compound & space group & system & functional & result \\
\hline
NaLiSe (sodium lithium selenide) & R$\bar{3}$m & - & DFT (r2SCAN) & directionally averaged hole effective mass (harmonic mean) 0.733 mₑ \\
intermetallic Hf$_2$V$_3$Cu & R$\bar{3}$m & in the unit cell of Hf$_2$V$_3$Pt & vdW-DF-C09 & DOS within ~0.2 eV of E$_F$ 1.139 states/eV per atom \\
Rh3Ir & Pm-3m & -3% uniaxial strain along [001] & hybrid DFT (HSE06) & DOS within ~0.2 eV of E$_F$ 0.879 states/eV per atom; average band velocity magnitude at E$_F$ 6.521 10⁵ m/s; strain energy 15.46 meV atom⁻¹; axial stress under uniaxial loading (tensile positive) -11.90 GPa \\
Ga6N2P3As & P3m1 & +1% biaxial strain in the (0001) plane & r2SCAN+rVV10+SOC & average volume per atom 17.7 Å³/atom \\
Mg$_2$SeTe & P3m1 & (0001) biaxial strain, ε = -1% & hybrid DFT (HSE06) & theoretical bandgap 2.60 eV \\
Sc6As2PSe3 & C2/m & +2.4% uniaxial strain along [100] & DFT-PBEsol & average volume per atom 19.6 Å³/atom \\
intermetallic FeCoNi$_2$ & P4/mmm & +2% biaxial strain parallel to (001), zero out-of-plane strain & MACE-MPA-0 (machine-learned potential) & strain energy 11.61 meV atom⁻¹; average in-plane normal stress (+ tensile, − compressive) 7.853 GPa \\
Ti4Fe & I4/m & at 3 GPa & r2SCAN-L & average volume per atom 15.0 Å³/atom \\
intermetallic Y$_2$MnCo$_2$ & Immm & - & MACE-MPA-0 (machine-learned potential) & wavenumber of the lowest-lying optical phonon at the Brillouin zone centre (negative if imaginary) 102.4 cm^-1 \\
BiGeSbSe$_4$ & R3m & - & DFT (LDA) & bulk modulus B 48 GPa \\
Cd$_5$S$_3$Se$_2$ & I$\bar{4}$m2 & +2% [001] uniaxial strain, lateral dimensions fixed & MVS & theoretical bandgap 1.87 eV \\
SrCaAl$_4$O$_8$ (strontium calcium aluminum oxide) & Pm & - & hybrid DFT (HSE06) & bulk modulus B 161 GPa \\
zinc-blende BeS & - & (111) biaxial strain, ε = +2% & WC & average volume per atom 14.7 Å³/atom \\
Sc$_2$InN$_3$ (scandium indium nitride) & Immm & external pressure of 15 GPa & hybrid DFT (HSE06) & theoretical bandgap 2.21 eV \\
intermetallic Pd$_2$AgZn & Fm$\bar{3}$m & external pressure of 12 GPa & DFT-PBEsol & DOS within ~0.2 eV of E$_F$ 0.174 states/eV per atom; average band velocity magnitude at E$_F$ 10.08 10⁵ m/s \\
CdHg4Se2Te3 & I-4m2 & - & HISS & theoretical bandgap 0.45 eV \\